First-principles data

- CoNiGe<sub>4</sub> [R-3m]: r2SCAN calculated band gap 0.00 eV
- C<sub>8</sub>H<sub>5</sub>FeNO<sub>2</sub>S [P2<sub>1</sub>/m]: r²SCAN+rVV10 calculated band gap 2.55 eV
- Cs<sub>2</sub>PSe<sub>5</sub> [P-1]: HSE06 calculated band gap 2.33 eV
- Tl<sub>2</sub>TeF [C2/m]: HSE06 calculated band gap 1.46 eV
- C<sub>6</sub>H<sub>6</sub>Cl<sub>2</sub>HgN<sub>2</sub>O [P-1]: r²SCAN+rVV10 calculated band gap 3.04 eV
- LaTiSbO6 [P312]: HSE06 calculated band gap 4.69 eV
- Rb<sub>2</sub>SnTeS<sub>2</sub> [C2/m]: HSE06 calculated band gap 2.47 eV
- Cs<sub>4</sub>Hg<sub>3</sub>Cl<sub>10</sub> [I4/mmm]: HSE06 calculated band gap 1.05 eV
- NbNi7Pt4 [P-1]: r2SCAN calculated band gap 0.00 eV
- Fe2NiZn [P4mm]: HSE06 calculated band gap 0.00 eV
- cubic perovskite CsPbF<sub>3</sub>: HSE06 calculated band gap 3.81 eV
- Cs<sub>2</sub>Mg(SCN)<sub>4</sub>·2H<sub>2</sub>O [C2/c]: HSE06 calculated band gap 5.11 eV
- Ba<sub>6</sub>Pd<sub>2</sub>Zn [P-31m]: r2SCAN calculated band gap 0.00 eV
- Sc<sub>6</sub>Ge<sub>2</sub>Te<sub>3</sub>Se [C2/m]: r2SCAN calculated band gap 0.00 eV
- MgGe<sub>2</sub>VO<sub>6</sub> [P2<sub>1</sub>/c]: HSE06 calculated band gap 1.37 eV
- YIn2AlSe6 [C2/c]: HSE06 calculated band gap 2.09 eV
- AlVWO<sub>6</sub> [P-31c]: HSE06 calculated band gap 2.56 eV
- Rb<sub>3</sub>Ti<sub>2</sub>Cl<sub>9</sub> [Cmc2<sub>1</sub>]: HSE06 calculated band gap 2.47 eV
- Ba2CaV2Si4O14 [P1]: HSE06 calculated band gap 3.35 eV
- B2 F8 K1 Rb1 [R-3m]: HSE06 calculated band gap 10.30 eV
- As2Se3 [P-31c]: HSE06 calculated band gap 0.00 eV; vs observed: As2Se3 (amorphous): optical gap 1.8 eV (300 K, optical absorption)
- PdPt<sub>6</sub>Sb<sub>2</sub> [Immm]: r2SCAN calculated band gap 0.00 eV
- CuMnTe<sub>2</sub> [P-4m2]: HSE06 calculated band gap 0.00 eV
- Zr2N [R-3m]: r2SCAN calculated band gap 0.00 eV